formula  symmetry  theory  result  measured
radium silver fluoride (Ra2AgF8)  Immm  r²SCAN  me* (DOS) 21 m_e; effective density of states for electrons at T = 300 K 2.4e+21 cm^-3; separation between the lowest conduction band and the next one of the same spin 0.72 eV; effective hole mass 3.8 m_e; hole DOS effective mass 8.7 m_e; effective valence band density of states (300 K) 6.5e+20 cm^-3  -
cubic K3Bi  Fm-3m  r2SCAN+rVV10  me* (DOS) 0.11 m_e; effective density of states for electrons at T = 300 K 9.6e+17 cm^-3; energy difference between the first and second conduction bands 2.31 eV; effective hole mass 4.7 m_e; hole DOS effective mass 11 m_e; effective valence band density of states (300 K) 9.7e+20 cm^-3  -
cesium antimonide (CsSb)  P212121  r2SCAN+rVV10  me* (DOS) 0.56 m_e; effective density of states for electrons at T = 300 K 1e+19 cm^-3; energy difference between the first and second conduction bands 0.35 eV; effective hole mass 0.98 m_e; hole DOS effective mass 2.2 m_e; effective valence band density of states (300 K) 7.9e+19 cm^-3  -
CaMn(SeO4)2  R-3  r2SCAN+U  me* (DOS) 0.30 m_e; effective density of states for electrons at T = 300 K 4.1e+18 cm^-3; separation between the lowest conduction band and the next one of the same spin 1.52 eV; energy offset to the CBM of the other spin channel 0.24 eV; effective hole mass 5.8 m_e; hole DOS effective mass 6.9 m_e  -
γ-orthorhombic B  -  r²SCAN  me* (DOS) 1.7 m_e; effective density of states for electrons at T = 300 K 5.6e+19 cm^-3; energy difference between the first and second conduction bands 0.00 eV; effective hole mass 0.63 m_e; hole DOS effective mass 1.8 m_e; effective valence band density of states (300 K) 6.2e+19 cm^-3  B (β-rhombohedral, R-3m): hole mass 1.8 m_e
Ba6AsN2Br3  C2/m  r2SCAN+rVV10  me* (DOS) 1.6 m_e; effective density of states for electrons at T = 300 K 5e+19 cm^-3; energy difference between the first and second conduction bands 0.19 eV; effective hole mass 4.2 m_e; hole DOS effective mass 7.5 m_e; effective valence band density of states (300 K) 5.1e+20 cm^-3  -
lithium lead plutonium bromide (Li2PbPuBr8)  P-1  r2SCAN+rVV10  me* (DOS) 6.3 m_e; effective density of states for electrons at T = 300 K 4e+20 cm^-3; separation between the lowest conduction band and the next one of the same spin 0.20 eV; energy offset to the CBM of the other spin channel 1.24 eV; effective hole mass 1.9 m_e; hole DOS effective mass 2.0 m_e  -
Rb2Cd2(SO4)3  P213  r²SCAN  me* (DOS) 0.52 m_e; effective density of states for electrons at T = 300 K 9.5e+18 cm^-3; energy difference between the first and second conduction bands 1.07 eV; effective hole mass 26 m_e; hole DOS effective mass 20 m_e; effective valence band density of states (300 K) 2.2e+21 cm^-3  -